Simulation summary

* BaCdIn₃ (I4̄m2), -2% uniaxial strain parallel to [100]: r²SCAN lowest optical phonon frequency at Γ (imaginary shown as negative) 31.89 cm⁻¹
* SnB₂TiO₆ (R3̄), +1.6% (112̄0) biaxial strain: r²SCAN lowest optical phonon frequency at Γ (imaginary shown as negative) -107.5 cm⁻¹, ε∞ (isotropic average) 5.210, static refractive index n(0) averaged over directions 2.283
* ordered Mg₀.₅Cd₀.₅SiP₂ (I4̄): r²SCAN lowest optical phonon frequency at Γ (imaginary shown as negative) 92.04 cm⁻¹, ε∞ (isotropic average) 8.646, static refractive index n(0) averaged over directions 2.940
* Sc₄GeSe₂P (P2/m): r²SCAN lowest optical phonon frequency at Γ (imaginary shown as negative) 112.3 cm⁻¹